DFT results

Within DFT-r2SCAN, BaCaSn in P4/nmm (evaluated at temperature T = 600 K) is found to have a frequency below which heat is carried (50%) of 46 cm-1 and a frequency below which heat is carried (90%) of 165 cm-1.

Within DFT-r2SCAN, Li2B2S5 in Cmcm (evaluated at temperature T = 300 K) is found to have a frequency below which heat is carried (50%) of 45 cm-1 and a frequency below which heat is carried (90%) of 127 cm-1.

AgSn2As3 in Cc (evaluated at temperature T = 300 K) was studied in r2SCAN+rVV10, where its frequency below which heat is carried (50%) equals 25 cm-1 and its frequency below which heat is carried (90%) equals 77 cm-1.

Within DFT-r2SCAN, IrS2 in Pnma (evaluated at temperature T = 300 K) is found to have a frequency below which heat is carried (50%) of 79 cm-1 and a frequency below which heat is carried (90%) of 140 cm-1.

Within r2SCAN+U, MgFeCrO4 in Imma (at 600 K) is found to have a frequency below which heat is carried (50%) of 85 cm-1 and a frequency below which heat is carried (90%) of 206 cm-1.

Within r2SCAN+rVV10, NbS3-HP in P21/m (at 600 K) is found to have a frequency below which heat is carried (50%) of 57 cm-1 and a frequency below which heat is carried (90%) of 181 cm-1.

Ni3Cu in Pm-3m (at 300 K) was studied in DFT-r2SCAN, where its frequency below which heat is carried (50%) equals 160 cm-1 and its frequency below which heat is carried (90%) equals 221 cm-1.

Within DFT-r2SCAN, Ca6SeS5 in C2/m (evaluated at temperature T = 300 K) is found to have a frequency below which heat is carried (50%) of 75 cm-1 and a frequency below which heat is carried (90%) of 184 cm-1.

KLiZnO2 in C2/m (at 300 K) was studied in DFT-r2SCAN, where its frequency below which heat is carried (50%) equals 74 cm-1 and its frequency below which heat is carried (90%) equals 166 cm-1.

Within DFT-r2SCAN, defect chalcopyrite ZnAl2Se4 (evaluated at temperature T = 600 K) is found to have a frequency below which heat is carried (50%) of 43 cm-1 and a frequency below which heat is carried (90%) of 81 cm-1.

NiTe6O13 in R-3 (evaluated at temperature T = 300 K) was studied in r2SCAN+U, where its frequency below which heat is carried (50%) equals 34 cm-1 and its frequency below which heat is carried (90%) equals 131 cm-1.

Ca4BiSbO in I4mm (at 300 K) was studied in r2SCAN+rVV10, where its frequency below which heat is carried (50%) equals 35 cm-1 and its frequency below which heat is carried (90%) equals 229 cm-1.

CaMn8S16 in P-3m1 (evaluated at temperature T = 300 K) was studied in r2SCAN+rVV10, where its frequency below which heat is carried (50%) equals 71 cm-1 and its frequency below which heat is carried (90%) equals 163 cm-1.

LuMoO4 in C2/c (evaluated at temperature T = 600 K) was studied in r2SCAN+U, where its frequency below which heat is carried (50%) equals 64 cm-1 and its frequency below which heat is carried (90%) equals 376 cm-1.

Y2Cu(SO4)2(TeO3)2 in P-1 (evaluated at temperature T = 600 K) was studied in DFT-r2SCAN, where its frequency below which heat is carried (50%) equals 52 cm-1 and its frequency below which heat is carried (90%) equals 368 cm-1.

Sr3Al3N5 in P-1 (evaluated at temperature T = 300 K) was studied in DFT-r2SCAN, where its frequency below which heat is carried (50%) equals 55 cm-1 and its frequency below which heat is carried (90%) equals 274 cm-1.

Within DFT-r2SCAN, CuBeGaSe3 in Cm (evaluated at temperature T = 300 K) is found to have a frequency below which heat is carried (50%) of 40 cm-1 and a frequency below which heat is carried (90%) of 88 cm-1.

B2 FeCo (evaluated at temperature T = 600 K) was studied in DFT-r2SCAN, where its frequency below which heat is carried (50%) equals 186 cm-1 and its frequency below which heat is carried (90%) equals 244 cm-1.

Within DFT-r2SCAN, CaMgGeO4 olivine (evaluated at temperature T = 300 K) is found to have a frequency below which heat is carried (50%) of 69 cm-1 and a frequency below which heat is carried (90%) of 172 cm-1.

Within DFT-r2SCAN, Ba2Cu(PO4)2 in C2/m (evaluated at temperature T = 300 K) is found to have a frequency below which heat is carried (50%) of 50 cm-1 and a frequency below which heat is carried (90%) of 168 cm-1.

Within DFT-r2SCAN, Sr2Al2SiO7 in P21 (evaluated at temperature T = 600 K) is found to have a frequency below which heat is carried (50%) of 57 cm-1 and a frequency below which heat is carried (90%) of 348 cm-1.

Ca4P2Te in Fd-3m (evaluated at temperature T = 300 K) was studied in r2SCAN+rVV10, where its frequency below which heat is carried (50%) equals 42 cm-1 and its frequency below which heat is carried (90%) equals 129 cm-1.

Be2Si2AsP3 in C2 (evaluated at temperature T = 300 K) was studied in DFT-r2SCAN, where its frequency below which heat is carried (50%) equals 86 cm-1 and its frequency below which heat is carried (90%) equals 179 cm-1.

Li2FeSiO4 in Pmn21 (evaluated at temperature T = 300 K) was studied in r2SCAN+U, where its frequency below which heat is carried (50%) equals 69 cm-1 and its frequency below which heat is carried (90%) equals 182 cm-1.

Within r2SCAN+U, orthorhombic perovskite ScCrO3 (evaluated at temperature T = 600 K) is found to have a frequency below which heat is carried (50%) of 100 cm-1 and a frequency below which heat is carried (90%) of 395 cm-1.

Cu2MgSnSe4 in P-42m (at 300 K) was studied in DFT-r2SCAN, where its frequency below which heat is carried (50%) equals 31 cm-1 and its frequency below which heat is carried (90%) equals 69 cm-1.

Within DFT-r2SCAN, BeZnGe2As4 in I-4 (evaluated at temperature T = 600 K) is found to have a frequency below which heat is carried (50%) of 52 cm-1 and a frequency below which heat is carried (90%) of 106 cm-1.

Within r2SCAN+U, MnPtGeO6 in P-31c (evaluated at temperature T = 300 K) is found to have a frequency below which heat is carried (50%) of 91 cm-1 and a frequency below which heat is carried (90%) of 233 cm-1.

Within DFT-r2SCAN, olivine-type Mn2SiS4 (evaluated at temperature T = 300 K) is found to have a frequency below which heat is carried (50%) of 42 cm-1 and a frequency below which heat is carried (90%) of 117 cm-1.

Within DFT-r2SCAN, PtGeTe in P213 (evaluated at temperature T = 300 K) is found to have a frequency below which heat is carried (50%) of 57 cm-1 and a frequency below which heat is carried (90%) of 99 cm-1.

Within DFT-r2SCAN, Ca2InNbO6 in P21/c (at 600 K) is found to have a frequency below which heat is carried (50%) of 65 cm-1 and a frequency below which heat is carried (90%) of 236 cm-1.

Within DFT-r2SCAN, CaZnGeO4 in Cmcm (evaluated at temperature T = 300 K) is found to have a frequency below which heat is carried (50%) of 70 cm-1 and a frequency below which heat is carried (90%) of 190 cm-1.